First-principles data

compound & symmetry & system & method & remark & result \\
\hline
Si vacancy near the SiO$_{2}$/Si(111) interface & - & Si side of interface 1, 1.9 Å in, site bound to 4 Si & hybrid DFT (HSE06) & one site in one model; a nearby site is lower; a lower state of another sort isn't counted; this method missed its lab check & vertical CTL (+1 → 0) referenced to the Si VBM 0.57 eV; E$_{rel}$ (q: +1 → 0, after the vertical transition) 0.40 eV; ΔQ between the relaxed geometries of charge states +1 and 0 5.9 amu^½ Å \\
solid Sn(C12H20P)2 (C12H20P has SMILES CC(C)(C)c1ccc(C(C)(C)C)[p-]1) & - & molecular crystal, space group P21/c, 8 formula units per primitive cell, an ordered model of a disordered crystal & r²SCAN-D4//rev-vdW-DF2 & the same calculation in rev-vdW-DF2 missed its lab check on differences between like compounds & magnitude of the static lattice energy (vibrations neglected) 119.4 kJ/mol; sublimation enthalpy at 298 K from the static energy with a −2RT correction 114.4 kJ/mol; D4 contribution to ΔE$_{sub}$ (static) 92.4 kJ/mol \\
hydroxylated α-Al$_{2}$O$_{3}$(0001) (15.3 bridging OH/nm²) & - & band of the Mo-F stretch of F bonded to Mo (mixed with the Al-O stretch of OH bonded to two Al; one mode per cell) at the reacting site before the step O-H* + (O)2MoF4* → (O)3MoF3* + HF (earlier: MoF6 binds at O-H and loses F as HF, then the grafted group loses F as HF to another O-H), cell covering 1.4 square nanometres & rev-vdW-DF2 & such values missed their lab check in r2SCAN+rVV10; less sure, as it couples to atoms that were held & harmonic frequency 563 1/cm \\
C & Fd$\bar{3}$m & Be on a lattice site next to Be on a lattice site, ground-state configuration in each charge state & DFT (r2SCAN) & - & transition level ε(0/−) measured from the VBM 0.81 eV; pressure derivative of the (0/-1) level position above the valence-band maximum 5 meV/GPa; d[E$_{C}$ − ε(0/-1)]/dP 0 meV/GPa \\
polar orthorhombic (Pca21) Hf0.75Zr0.25O2 with Si on 3.12% of the cation sites & - & stress-free, one quasi-random Hf23Zr8SiO64 cell, single domain, axis 1 the long one and 3 along the polarization as counted from fluorite & r²SCAN+rVV10 & - & e33 (clamped-ion) 0.60 C m⁻²; relaxed-ion minus clamped-ion piezoelectric constant e33 -2.18 C m⁻²; C33 (clamped-ion) 453 GPa \\
amorphous In-Ga-Zn oxide (In:Ga:Zn = 1:1:2) & - & Ga atom (bonded to 4 O; 3.17 Å from the defect) at an O vacancy with one H 3.1 Å away (charge -1; as H on metal; the missing O was bonded to 2 Ga and 1 Zn; the metals nearest to the vacant site are In at 1.8 Å, Zn at 2.1 Å, Ga at 2.7 Å, In at 3.0 Å and Ga at 3.1 Å) & HSE06 on r²SCAN geometries & such values missed their lab check; a learned potential made the glass; it may ionize in a larger cell; metals trap two of the electrons, and in HSE06 such forms are almost never as stable as charge +1 & ⁷¹Ga quadrupole coupling constant (C_Q) -12.9 MHz \\
MgO & Fm-3m & Pd on Mg's site, net spin 0 μB at charge +2 and 1 μB at charge +1 & hybrid DFT (HSE06) & such energies were too low in their lab check & vertical optical emission energy, conduction band to defect, charge +2 before capture 3.26 eV; vertical electron photoionization energy of the defect in charge state +1 6.22 eV; vertical emission energy for radiative capture of a hole by the defect in charge state +1 0.32 eV; vertical optical ionization energy, hole to the valence band, initial charge state +2 3.28 eV \\
hexagonal GaN & - & Be at the Ga position next to B at the Ga position, spin magnetic moments of 1 and 0 μB in charge states 0 and -1, respectively & HISS & the pair isn't bound at some charges; from an extrapolated curve; such values missed their lab check & Franck–Condon shift d$_{FC}$ in charge state 0, from the geometry of charge state -1 1.48 eV; Huang-Rhys parameter for charge state 0, from the relaxed geometry of charge state -1 33 \\
bare wurtzite ZnO(10$\bar{1}$0) surface & - & Cl atom (bonded to 2 Zn of the surface) of reacted BCl3 (split into BCl2 (on O and Zn) and Cl (on Zn)), adsorbate coverage of 0.75 per nm² & r²SCAN ΔSCF on r²SCAN+rVV10 geometries & not checked against measurements; other products may be lower & Cl 2p3/2 XPS chemical shift referenced to the Cl atom bonded to B in the free BCl$_{3}$ molecule -3.11 eV; Cl 2p3/2 binding-energy shift excluding final-state relaxation, relative to Cl bound to B in gaseous BCl$_{3}$ -1.24 eV; electronic relaxation part of the chlorine 2p3/2 XPS shift, referenced to Cl attached to B in BCl$_{3}$ vapour -1.87 eV \\
free-standing (101) slab of tetragonal (P42/nmc) ZrO$_{2}$ with 6 cation layers & - & indexed on a 3.6 × 3.6 × 5.2 Å cell, with 2 H2O taken up on each face, doped with 1 Al for Zr and 1 interstitial H per 45 Å² cell, dopants in the middle layers & one-shot HSE06 on r²SCAN+rVV10 orbitals and geometries & not checked against measurements; the doped film is only metastable & Al dopant formation energy with α-Al2O3 and H$_{2}$O as sources and monoclinic ZrO$_{2}$ as sink 1.194 eV per Al \\
Si(111), with one H on each top Si atom & - & etch step (*Si)GeH2Cl + H(g) → *Si• + GeH3Cl(g) (H• breaking the last Ge-Si back bond, from the Ge side), 1.15 nm² cell & HSE06-D3(BJ)//r²SCAN+rVV10 with a ωB97M-V cluster correction & r2SCAN+rVV10 missed its lab check on barriers; for an etchant aimed at that atom, though a free one may go elsewhere; no saddle was found; semilocal DFT tends to lower or remove radicals' barriers & largest forward energy span between any two states of the reaction profile, including desorption 0.29 eV \\
amorphous In2O3 & - & In atom (bonded to 6 O; 2.82 Å from the defect) at interstitial H (charge +1; as a hydroxyl; nearest metals In at 2.6 Å, In at 2.7 Å, In at 2.8 Å, In at 2.9 Å and In at 2.9 Å) & HSE06 on r²SCAN geometries & such values missed their lab check, which had only other elements; a learned potential made the glass & ¹¹⁵In quadrupolar coupling constant C_Q 198 MHz \\
wurtzite AlN with Ca on 8.33% of the cation sites and Zr on 8.33% of the cation sites & - & (0001) film at +2% biaxial strain, one quasi-random Al40Ca4Zr4N48 cell, uniform polarization reversal through the layered hexagonal structure & r²SCAN+rVV10 & this method missed its lab check; real films switch at far lower fields & intrinsic coercive field from the maximum slope of the switching path, forward 23.3 MV/cm; intrinsic coercive field from the maximum slope of the switching path, backward 22.6 MV/cm \\
Ta & Im$\bar{3}$m & interstitial Fe atom & optB86b-vdW on r²SCAN geometries & not checked against measurements & solution energy of Fe relative to bulk Fe 2.74 eV \\
Ni2 Si1 & Pnma & W solute, rich limits from the elemental reference phases or the onset of spontaneous vacancy formation, neglecting secondary compound phases & optB86b-vdW on r²SCAN geometries & not checked against measurements; this route is in doubt & equilibrium E$_{a}$ for interstitial diffusion from the ground-state site, Ni-rich 4.79 eV; equilibrium E$_{a}$ for interstitial diffusion from the ground-state site, Si-rich 5.31 eV \\
ordered In$_{0.25}$Al$_{0.75}$As & P$\bar{4}$3m & Mg at the Al position, ordered phase of the alloy & r²SCAN with HSE06 band edges & may be too deep; only probably shallow; this method missed its lab check & transition level ε(0/−) measured from the VBM 0.12 eV; transition level ε(0/−) measured down from the CBM 2.03 eV \\
ordered Ga$_{0.25}$Al$_{0.75}$P & P$\bar{4}$3m & interstitial Ag atom, ordered phase of the alloy & hybrid DFT (HSE06) & a lower state may be missing; less sure for a partly filled d or f shell; this method missed its lab check & transition level ε(+/−) measured from the VBM 2.01 eV; transition level ε(+/−) measured down from the CBM 0.29 eV \\
initial complex formed between Ga(C$_{2}$H$_{5}$)(NH$_{2}$)$_{2}$ and NH$_{3}$ in the gas phase before protolytic cleavage to Ga(NH$_{2}$)$_{3}$ and C$_{2}$H$_{6}$ & - & spin-zero state & PBE0-D3(BJ)//ωB97X-D3(BJ) & not checked against measurements & enthalpy relative to the separated reactants at 298 K -57.6 kJ/mol \\
reaction Mo(C6H6)2* → Mo(cyclo[CCHCHCHCHCH])(C6H6)* + H* on Si-terminated tetragonal MoSi2(112) precovered with 4.8 CH3 per nm² & - & 1.65 nm² of surface per periodic cell & harmonic transition-state theory on optB88-vdW//rev-vdW-DF2 & the same calculation in rev-vdW-DF2 missed its lab check on clean surfaces' barriers; the barrier may be too high, as the path starts above the reactants' lowest state; the barrier may be too low, as DFT didn't follow the whole path; DFT didn't follow the whole path; may be too fast, as any rise to the separated fragments isn't counted & log10 of the forward rate constant in s⁻¹ at 200 °C -2.1; log10 of the forward rate constant in s⁻¹ at 300 °C 0.4; log10 of the forward rate constant in s⁻¹ at 400 °C 2.1; log10 γ (reaction probability per gas-phase collision with the surface, no blocking by the layer, 300 °C) -10.4 \\
hexagonal La2O3 & P-3m1 & Sr on La's site next to a vacancy of O, in its lowest form at each charge & DD-r²SCAN & its two charges lie on unlike sites or axes; not checked against measurements & transition level ε(+/0) measured from the VBM 4.31 eV; pressure derivative of the (+1/0) level position above the valence-band maximum 27 meV/GPa; d[E$_{C}$ − ε(+1/0)]/dP -24 meV/GPa \\
cleavage of the Si-N bond in SiF$_{3}$-N(SiH$_{3}$)$_{2}$, a cluster model of silicon nitride, by NH$_{2}$OH via its O atom, in water & - & 3 added explicit waters, c(etchant) = 1 mol/L, along the associative path & PBE0-D3(BJ)/SMD//B3LYP-D4 & this method missed its lab check; ωB97M-V's Si-N barriers are far below those from measured etch rates & effective activation Gibbs energy at 25 °C (maximum rise above the lowest preceding minimum, reactants and off-path minima included) 62.0 kJ/mol \\
bare Ti(0001) & - & C atom (in C5H14NSi; bonded to 3 H and N) of reacted SiMe3(NMe2) (split into C5H14NSi (on Ti) and H (on Ti)), coverage 0.84 per nm² & PBEsol ΔSCF on r²SCAN+rVV10 geometries & its lab check passed, but had no case like this; other products may be lower & C 1s core-level binding energy (CLBE, Fermi-level reference, aligned to one measured peak) 285.81 eV \\
α-cristobalite SiO$_{2}$(101) surface with 4.9 single silanol groups per nm² & - & band of the C-H stretch of CH bonded to two C and Ru (the lower in wavenumber of 2 such; 3 modes per cell) at the reacting site after the step Ru(chd)(CO)3 → Ru(chd)(CO)2* + CO (chd = 1,3-cyclohexadiene), cell covering 1.6 square nanometres & r²SCAN+rVV10 & not checked against measurements; the product may have lower forms & infrared band strength per cell for out-of-plane polarisation 14 km/mol \\
B-Nb$_{2}$O$_{5}$ & - & interstitial W atom & hybrid DFT (HSE06) & a lower state may be missing; a further charge may be stable; the guest may have taken a host atom's site; this method missed its lab check & upper limit of the stable charge-state range 6 e \\